DFT results

HISS run on triclinic C9H6AuClN3PS3 (P-1), at 2 GPa (remark: doubtful) finished: electron effective mass = 5.47 m_e
DFT-PBEsol run on monoclinic ZnTiGeO5 (C2/c) (remark: doubtful) finished: hole effective mass (harmonic mean over directions) = 2.320 m_e
DFT-r2SCAN run on trigonal Ba5V5O14 (P-3m1), at 4 GPa finished: density of states within about 0.4 eV of the Fermi energy = 0.264 states/eV per atom, degree of spin polarisation around EF = 95.99 %, maximum local spin moment = 1.974 Bohr magnetons
HSE06+BSE run on Ba2LaNbO6 (C2/m), +1.5% shear strain between [010] and [100] (remark: doubtful) finished: ground-state direct-exciton binding energy = 0.637 eV, lowest optically allowed excitonic transition energy = 4.317 eV, index of refraction n at a wavelength of 589 nm accounting for electron-hole attraction = 2.232
DFT-r2SCAN run on Cs2NaP (P63/mmc) finished: electron effective mass = 0.20 m_e
r2SCAN+D3(BJ) run on SnGeS2Se2 (Cm), +2% biaxial strain in the (100) plane, other dimensions held finished: computed min. direct gap = 0.846 eV
r2SCAN+rVV10 run on trigonal Hf3TiSe7Te (P3m1) finished: ρ_calc = 6.942 g/cm3, average nearest-neighbor distance = 2.655 Å, unit-cell edge length a = 3.731 Å, c = 25.08 Å, ⟨d⟩ from the Ti site to its 6 NNs = 2.676 Å
DFT-PBEsol run on Sc8Ge4TeSe3 (R-3m), on the lattice of Sc8Si4TeSe3 finished: density of states within about 0.4 eV of the Fermi energy = 0.279 states/eV per atom, νH = 0.274, longitudinal acoustic velocity (polycrystalline average) = 5.287 km s⁻¹, S-wave velocity of the polycrystalline material = 2.950 km s⁻¹, Debye temperature (elastic) = 357.8 K
DFT (LDA) run on PbMn2Cl6 (P-31m), -1% uniaxial strain along [0001] finished: magnetic moment per atom = 1.11 μB/atom
DFT-PBEsol run on In2B2NAs3 (Amm2), at 6 GPa finished: computed band gap = 0.00 eV
DFT-r2SCAN run on tetragonal W2RuPt9 (P4/mmm) finished: computed band gap = 0.00 eV
rev-vdW-DF2 run on triclinic C16H4Cl4N4 (P-1) finished: computed min. direct gap = 1.664 eV
DFT-HSE06 run on rhombohedral Mg2Hg2S3Te (R3m) finished: ΔHf = -0.72 eV per atom
MACE-MPA-0 (machine-learned potential) run on tetragonal Nb2N (P4_2/mnm) finished: average volume per atom = 13.8 Å3/atom
DFT-HSE06 run on orthorhombic SrCa3Ir2Ag2N2 (Pmna) finished: computed band gap = 0.00 eV
HSE06+D3(BJ) run on rhombohedral GeBiTe3 (R-3), on the lattice of GeSbTe3 finished: computed min. direct gap = 0.589 eV
optB86b-vdW run on cubic CrIr2Sn (Fm-3m) finished: magnetic moment per atom = 1.00 μB/atom
DFT-HSE06 run on monoclinic GaAl7P2As6 (Pm), -1% biaxial strain in the (100) plane finished: computed min. direct gap = 2.143 eV, strain-induced change in total energy = 2.240 meV per atom, mean biaxial stress (tension positive) = -1.514 GPa
PBEsol+DMFT run on cubic RuNi3 (Pm-3m), on the lattice of RuPd3 finished: max. long-lived d moment (PM state) = 1.028 Bohr magnetons, max. instantaneous d moment = 1.812 Bohr magnetons, quasiparticle mass enhancement factor m*/mb = 2.409
DFT-r2SCAN run on orthorhombic PbHg2Se2Te (Immm) finished: density of states within about 0.2 eV of the Fermi energy = 0.301 states/eV per atom
DFT-r2SCAN run on hexagonal YRu3AlSn (P6/mmm) finished: average volume per atom = 18.1 Å3/atom
DFT-PBEsol run on AgC5N6H3 (P21/c), +1.2% uniaxial strain along [001] (remark: doubtful: the cell isn't fully relaxed; without LO-TO splitting) finished: highest phonon wavenumber at q = 0 (without LO–TO splitting) = 3069 1/cm
DFT-HSE06 run on cubic Pd3Al (Pm-3m) finished: density of states within about 0.2 eV of the Fermi energy = 0.444 states/eV per atom, average Fermi velocity = 5.786 10⁵ m/s
DFT-r2SCAN run on Ta4RhFe3 (P4/mmm), +1.5% shear strain between [100] and [001] finished: density of states within about 0.2 eV of the Fermi energy = 0.788 states/eV per atom, degree of spin polarisation around EF = 37.83 %, maximum local spin moment = 1.919 Bohr magnetons, strain-induced change in total energy = 0.771 meV per atom, shearing stress (τ) = 1.061 GPa
r2SCAN+SOC run on hexagonal Hf3Ti3GeSi2 (P-62m) finished: density of states within about 0.2 eV of the Fermi energy = 0.502 states/eV per atom
DFT-r2SCAN run on hexagonal ScTaPt4Ga2 (P-6m2) finished: average volume per atom = 16.6 Å3/atom
DFT-HSE06 run on tetragonal Ti2MnRh2AuGa2 (P-4m2) finished: ΔHf = -0.55 eV per atom
DFT-r2SCAN run on rhombohedral Ta2Mn3Co (R-3m) finished: average volume per atom = 12.7 Å3/atom
PET-MAD-S 1.6 (machine-learned potential) run on Ag4Sb (C2/m) finished: average volume per atom = 19.1 Å3/atom
DFT-PBEsol run on orthorhombic MnGaSi (Pnma) (remark: doubtful: the gap is so narrow that the bands may be inverted) finished: electron effective mass = 0.92 m_e
DFT (LDA) run on tetragonal HfTiN2O (I4mm) finished: computed band gap = 0.97 eV
HSE06+D3 run on C7H3F2N (P21/m), at 1.5 GPa finished: maximum first-shell H–neighbour separation r_max = 1.080 Å, ΔV/V = -9.851 %